With HISS, we obtain for the (100) surface of AgCuF3 (Pnma) (5.5 Å film) (remark: doubtful) an ionization energy of 7.98 eV.
Calculations on La$_{3}$Mn$_{2}$Sb$_{3}$O$_{14}$ (R-3m) with r²SCAN+rVV10 yield a calculated largest gap near E$_{F}$ of 0.876 eV and a calculated ε(lowest unoccupied) − ε(highest occupied) of 0.876 eV.